Computed values

We ran r²SCAN on Hf4InBi (space group Cmmm) and found that its density of states within about 0.2 eV of the Fermi energy is 0.512 states/eV per atom.